According to r2SCAN on r2SCAN+rVV10 geometries, an O atom (bonded to C and Si; O-C 1.47 Å, O-Si 1.66 Å) of intact adsorbed Si(OEt)4 on pristine Al(111) (coverage 0.91 per nm²) (remark: the hole is probably overscreened in this small cell) has a Bader charge on O in the core-hole state, including the charge of the hole of -0.87 e and a core-hole-induced increase in the adsorbate's Bader electron count (overestimates CT) of 0.36. At the LAK on r2SCAN geometries level, a Ga atom (bonded to 4 O; to 5 O without the defect; 2.31 Å from the defect) at an O vacancy (charge +2; the missing O was bonded to 3 In and 1 Ga; nearest metals Ga at 2.3 Å, In at 2.6 Å, In at 2.6 Å, In at 2.6 Å and Zn at 2.7 Å) in amorphous In-Ga-Zn oxide (In:Ga:Zn = 4:1:1) (remark: such values missed their lab check; a learned potential made the glass) shows a C_Q (e²qQ/h) of ⁷¹Ga of 18.4 MHz. At the r2SCAN with a full core hole level, an O atom (neighbours Ga at 1.92 Å (which has 5 O), In at 2.08 Å (4 O), Zn at 2.09 Å (5 O), In at 2.22 Å (6 O)) in amorphous In-Ga-Zn-O (In:Ga:Zn = 3:1:1) (defect-free, quenched sample 8, 1 eV broadening, energy scale calibrated to ZnO's measured peak) (remark: not checked against measurements; a learned potential made the glass) shows an oxygen K-edge photoabsorption cross section at peak 1 of 3 of 1.17 Mb, an O K-edge XAS intensity at the top of peak 2 of 3 (as a cross section) of 0.99 Mb and an O K-edge absorption cross section at the 3rd of 3 peaks of 0.50 Mb. According to PBEsol on r2SCAN+rVV10 geometries, a short-circuited Ru(0001)/Hf0.5Zr0.5O2(111)/Ru(0001) capacitor with a polar Pca2_1 film (6 cation planes thick, ordered alloy, hcp Ru strained to fit the film, abrupt single-domain model, polarization counted from cubic fluorite, with In in place of all the outermost cations and 1/2 O removed for each outermost cation at its top interface, polarized away from the top interface) (remark: the same calculation in HSE06 missed its lab check) has an electron barrier height for polarization directed away from the interface of 2.38 eV, an electron SBH at the interface on the head side of the polarization vector of 1.73 eV, a φBp at the interface where P points from the electrode into the film of 1.59 eV and a hole injection barrier at the electrode to which the polarization points of 2.24 eV. At the PBEsol on rescaled r2SCAN geometries level, F trapped at a vacancy of Hf in HfB2 [P6/mmm] (F next to 6 B and 2 Hf, including the vacancy's formation, F taken from HF with release of H2, removed Hf referred to the pure element) (remark: not checked against measurements) shows a dissolution energy neglecting zero-point vibrations of 7.97 eV and a heat of solution with the ZPE correction calculated in r2SCAN of 7.91 eV. At the r²SCAN level, In on Zn's site next to Na on Zn's site in wurtzite ZnO [P63mc] (charge 0, atom: O with 2 Zn at 1.95 Å, 1 In at 2.02 Å and 1 Na at 2.21 Å, 2.0 Å from the defect) shows a ground-state partial charge on oxygen from Bader analysis of -1.28 e and a change in O Bader charge relative to the perfect crystal of -0.01 e. At the HISS level, a substitutional scandium impurity at the zirconium site (ScZr) in monoclinic ZrO2 [P21/c, monoclinic] (net spin 2 μB at charge +1 and 1 μB at charge 0, in a metastable form at charge 0) (remark: the same atoms are lower as another defect; the host also self-traps holes; such values missed their lab check) shows a vertical hole photoionization energy of the defect in charge state +1 of 2.38 eV. At the ωB97M-V/SMD//B3LYP-D4 level, the aqueous cleavage of the Si-O bond of Si(OSi(OH)3)2F-OSi(OH)3 (a cluster model of SiO2) by water (helped by H3PO4) (3 further explicit waters, etchant at 1 mol/L, associative path) (remark: this method missed its lab check) shows a relative free energy of the product complex (PC) at 25 °C, with the sum of the isolated reactants set to zero of 33.1 kJ mol⁻¹. At the r²SCAN level, an In atom (bonded to 6 O; 3.69 Å from the defect) at interstitial H (charge -1; as a hydroxyl; nearest metals In at 2.6 Å, In at 2.7 Å, In at 3.2 Å, In at 3.2 Å and In at 3.4 Å) in amorphous InZnO_x (In/Zn = 1/1) (remark: such values missed their lab check, which had only other elements; a learned potential made the glass; it may ionize in a larger cell; metals trap two of the electrons, and in HSE06 such forms are almost never as stable as charge +1) shows a nuclear quadrupole interaction constant C_Q(¹¹⁵In) of -202 MHz and an EFG tensor asymmetry of 0.37. According to HSE06-D3(BJ)//r2SCAN+rVV10, the ligand transfer F* + B(CH3)3 → CH3* + BF(CH3)2, which hands CH3 to the added Al atom (originally bonded to 5 F) on α-AlF3(01-12) decorated with a single added AlF3 unit (1.92 nm² cell) (remark: r2SCAN+rVV10 missed its lab check on barriers; a higher saddle may lie on the way; the saddle covers only a later part of the step; the saddle covers only part of the step) has a reverse activation barrier relative to the adsorbed products of 0.70 eV. At the transition-state theory on r2SCAN+rVV10 level, the etch step (*Si)SiF3 + Cl(g) → *Si• + SiClF3(g) (Cl• breaking the last Si-Si back bond; once the site has reacted with 2 F2) on Si(110), with one F on each top Si atom (1.25 nm² cell) (remark: this method missed its lab check on barriers; a barrierless path may exist; semilocal DFT tends to lower or remove radicals' barriers; without the halogen atom's spin-orbit coupling) shows a log10(rate/s⁻¹) per free site, from the gas at 1 Torr and 25 °C of 3.1, a log10(rate/s⁻¹) per free site, from the gas at 1 Torr and 250 °C of 3.7 and a log10(rate/s⁻¹) per free site, from the gas at 1 Torr and 600 °C of 4.1. According to DD-PBE0 on HSE06 geometries, the aluminum-hydrogen pair (Al_Ti–H_i) in rutile TiO2 [P42/mnm, tetragonal] (charge -1, spin 1/2, about C1 symmetry, nucleus: Ti with 6 O at 1.87 to 2.05 Å, 2.89 Å from the atom with the most spin) has an integrated spin magnetization in the atom's Voronoi volume of 0.095 electrons. At the TASK on r2SCAN geometries level, GaAs (F-43m) with F on 6.25% of the As sites (1.4×10²¹ cm⁻³) (periodic array of neutral dopants, at the undoped r2SCAN lattice, site symmetry mm2, no spin-orbit coupling) (remark: not checked against measurements; the host is distorted throughout the cell) shows an energy shift on doping of the lowest component of the split conduction band minimum of -2.591 eV, a spectral weight (split conduction band edge, lowest level) of 7 %, a change in energy on doping of the second-lowest level arising from the conduction band edge splitting of 0.138 eV, a spectral weight of the second-lowest level of the split conduction band edge of 61 %, a doping-induced shift of the third-lowest sublevel of the split conduction band edge of 0.749 eV and a spectral weight of the third-lowest split conduction-band-edge level of 11 %. At the r²SCAN level, an In atom (bonded to 5 O and 1 H; to 6 O without the defect; 2.33 Å from the defect) at an O vacancy with one H 2.9 Å away (charge -1; as H on metal; the missing O was bonded to 1 In and 3 Zn; the metals nearest to the vacant site are Zn at 1.5 Å, Zn at 1.6 Å, Zn at 1.9 Å, In at 2.7 Å and In at 2.9 Å) in amorphous InZnO_x (In/Zn = 1/2) (remark: not checked against measurements; a learned potential made the glass; metals trap two of the electrons, and in HSE06 such forms are almost never as stable as charge +1; without the cell's charged background, about 0.2 eV higher per unit of positive charge; with the core hole its sign may differ) shows an initial-state chemical shift of the In 1s binding energy from its mean in the defect-free film of -0.08 eV and an initial-state In 1s core-level binding energy shift relative to the same atom in the defect-free structure of 0.27 eV. According to r2SCAN+rVV10, the reaction Nb-O + H2 → Nb-H + H-O of one molecule with one Nb-O bond in non-crystalline Nb2O5 (at one 1.89 Å bond picked as typical, with the attacked Nb bonded to 7 O, and the leaving O to 2 Nb at an angle of 139° to the bond, with the molecule beside it, before it reacts) (remark: a learned potential made the glass) has a Bader effective charge of the Nb being attacked of 2.85 e, an atoms-in-molecules (AIM) net charge of the leaving oxygen of -1.13 e, a QTAIM charge of the molecule's attacking H atom of 0.00 e and a Bader charge of the transferred hydrogen of 0.00 e. According to GGA-PBEsol, the band of the rock of CH3 bonded to Si (the 2nd highest in wavenumber of 3 such; 2 modes per cell) at the reacting site before the step O-SiMe3* + Al2Me6 → O-Al2Me5* + SiMe4 (earlier: SiMe3(NMe2) binds at O-H and loses NMe2 as HNMe2) on hydroxylated α-Al2O3(0001) slab bearing 15.3 bridging OH per square nanometer of surface (1.4 nm² cell) (remark: such values missed their lab check in r2SCAN+rVV10) has an intensity-weighted mean harmonic frequency of 729 1/cm. At the r²SCAN level, a Zn atom (bonded to 4 O at 1.98 to 2.00 Å) in amorphous In-Zn oxide (In:Zn = 1:5) (defect-free, quenched sample 3) (remark: such values missed their lab check; a learned potential made the glass; the sign means little, as η is near 1) shows an electric quadrupole interaction constant C_Q(⁶⁷Zn) of 6.4 MHz and an EFG tensor asymmetry of 0.91. At the optB88-vdW//rev-vdW-DF2 level, the reaction SiH2SiH2* → 2 SiH2* on Ni-terminated δ-Ni2Si(100) (axes b < a < c) precovered with 2.9 PF3 per nm² (1.05 nm² cell) (remark: not checked against measurements; the layer rearranges into a higher form than its reference, and a lower one may exist) shows a reaction energy relative to isolated adsorbed species, without coadsorbate interactions of 0.31 eV. At the r2SCAN ΔSCF on r2SCAN+rVV10 geometries level, a surface Co atom (bonded to 7 Si, and to Cl and Mo of the adsorbate; 0.4 Å below the adsorbate-free surface's top heavy atom) beside reacted MoOCl4 (split into Cl2MoO (on Co and Si), Cl (on Si) and Cl (on Co and Si)) on uncovered (111) face of CoSi2 with a terminal silicon–cobalt–silicon trilayer (coverage 0.91 per nm²) (remark: its lab check passed, but had no case like this; its calibration, in a metal, may not carry over; other products may be lower) shows a Co 2p3/2 binding energy (referenced to the Fermi level, calibrated to one measured line) of 778.45 eV. At the HSE06 on r2SCAN+rVV10 geometries level, polar orthorhombic (Pca21) Hf0.5Zr0.5O2 with Er on 6.25% of the cation sites and compensating vacancies on 1.56% of the O sites (clamped to the polar phase's (001) plane at -2% biaxial strain, in its own lowest orientation, one quasi-random Hf15Zr15Er2O63 cell) (remark: not checked against measurements; 4f levels left out) shows a HOMO energy relative to the polar Pca2_1 film, anion-aligned of -0.07 eV and an anion-aligned conduction band edge, with the polar Pca21 film's conduction band edge as zero of -0.04 eV. At the HSE06 at r2SCAN's lattice level, the aluminum-hafnium pair (AlY–HfY) in cubic Y2O3 [Ia-3, cubic] (charge -1, C1 symmetry, local vibrational mode: the 2nd highest of 2 found about its light atoms, mainly a stretch of O-Al) (remark: its lab check passed, but had no case like this) shows a wave number within the harmonic approximation of 682 1/cm. According to HISS, interstitial H in cubic BAs [F-43m] (net spin 1 μB at charge 0 and 0 μB at charge -1, in a metastable form at charge 0) (remark: such values missed their lab check) has a lattice relaxation energy in charge state 0, starting from the relaxed structure of charge state -1 of 0.20 eV, a Huang-Rhys parameter for charge state 0, from the relaxed geometry of charge state -1 of 7.7, an effective harmonic phonon energy of the q = 0 potential energy curve in the 0/-1 configuration coordinate diagram of 26 meV, a lattice relaxation energy in charge state -1, starting from the relaxed structure of charge state 0 of 0.55 eV, a Huang-Rhys parameter for charge state -1, from the relaxed geometry of charge state 0 of 15 and an effective harmonic phonon energy of the q = -1 potential energy curve in the 0/-1 configuration coordinate diagram of 38 meV. At the rev-vdW-DF2 level, H loss from adsorbed SiH3N(CH3)2 to give SiH2N(CH3)2* and H* on Ni/Si-terminated NiSi(111) with 7.8 atoms/nm² of predeposited Ni (1.16 nm² cell) (remark: this method missed its lab check on clean surfaces' barriers; the clean surface's value is doubtful; it binds differently on the clean surface) shows a coverage-induced shift of the transition-state energy from its clean-surface value, both relative to the gas phase of -1.20 eV. At the r2SCAN+rVV10 level, Ag on As's site in monoclinic As2Se3 [P21/c] (on the 4e site with 3 Se neighbours at a mean 2.42 Å) shows a Bader charge on Ag for defect charge state q = +2 of 0.39 e, a Bader charge on Ag for defect charge state q = 0 of 0.38 e, a Bader charge on Ag for defect charge state q = -1 of 0.39 e and a Bader charge on Ag for defect charge state q = -2 of 0.32 e.